First-principles data

Within GFN1-xTB (tight binding), InGaPAs in P-4m2 (+1.5% biaxial strain in the (001) plane, other dimensions held) is found to have an energy relative to the unstrained cell of 4.728 meV/atom and a mean in-plane stress, positive in tension of 1.990 GPa. HfTi$_3$Si$_2$Ge$_2$ in No. 6 was studied in PBEsol, where its volume equals 15.7 Å³/atom. HgZnTe2 in P-4m2 (-2.25% uniaxial strain along [110]) was studied in PBEsol, where its volume equals 31.0 Å³/atom. Ga6PAs2Sb3 in Pm was studied in PET-MAD-S 1.6 (machine-learned potential) (remark: without LO-TO splitting), where its highest zone-center phonon equals 326 cm-1.